DFT results

| Compound | Case | Method | Shortest Na–Ga distance around Na (×4) [Å] | Radial force constant kr between Na and each of its 4 nearest Ga neighbours [eV/Å²] | Shortest Na–As distance around Na (×6) [Å] | Radial force constant kr between Na and each of its 6 nearest As neighbours [eV/Å²] |
|---|---|---|---|---|---|---|
| zinc-blende gallium(III) arsenide | Na at an interstitial site (Na(i)), charge +1 | HSE06 hybrid DFT | 2.63 | 3.1 | 2.86 | 1.6 |